DFT results

formula; space group; method; result
InAlS2; C2/c; r2SCAN meta-GGA; "G_Hill 10.73 GPa; E_Hill 27.70 GPa; isotropic Poisson ratio (VRH) 0.291; longitudinal wave velocity of the polycrystalline aggregate 3.249 km s⁻¹; S-wave velocity of the polycrystalline material 1.764 km s⁻¹"
Zr3Pd5AuAl3; #44; HSE03; calculated E_gap 0.00 eV
ordered Sn0.25Si0.25Ge0.5; #6; r2SCAN meta-GGA; "shortest Si–neighbor distance in the first coordination shell 2.392 Å; distance from Si to its farthest first-shell neighbor 2.552 Å"
MgCuIn; #216; DFT (PBEsol); volume 19.7 Å³/atom